Computed values

We ran r²SCAN+rVV10 on a freestanding HfO2 membrane with (100) faces and 6 cation layers, derived from the antipolar orthorhombic Pbca polymorph (indexed on a 10.0 × 5.2 × 5.0 Å cell, with 1 H2O taken up on each face per 26 Å² cell) (remark: not checked against measurements) and found that its mean metal–ligand bond distance ⟨d⟩ in metal layer 1 numbered from the surface and averaged over the two faces is 2.096 Å, its mean metal–ligand bond distance ⟨d⟩ in metal layer 2 numbered from the surface and averaged over the two faces is 2.131 Å and its mean metal–ligand bond distance ⟨d⟩ in metal layer 3 numbered from the surface and averaged over the two faces is 2.134 Å.
We ran r²SCAN+rVV10 on a substrate-free ZrO2 film 6 cation layers thick, cut parallel to the (110) plane of the monoclinic P21/c crystal (bare) (remark: not checked against measurements) and found that its mean metal–ligand bond distance ⟨d⟩ in metal layer 1 numbered from the surface and averaged over the two faces is 2.079 Å, its mean metal–ligand bond distance ⟨d⟩ in metal layer 2 numbered from the surface and averaged over the two faces is 2.136 Å and its mean metal–ligand bond distance ⟨d⟩ in metal layer 3 numbered from the surface and averaged over the two faces is 2.132 Å.
When a freestanding Hf0.5Zr0.5O2 membrane with (211) faces and 3 cation layers, derived from the antipolar orthorhombic Pbca polymorph (indexed on a 10.0 × 5.2 × 5.1 Å cell, Hf and Zr in alternate planes, bare) is calculated with r²SCAN+rVV10 (remark: not checked against measurements), the mean metal–ligand bond distance ⟨d⟩ in metal layer 1 numbered from the surface and averaged over the two faces is 2.117 Å and the mean metal–ligand bond distance ⟨d⟩ in metal layer 2 numbered from the surface and averaged over the two faces is 2.139 Å.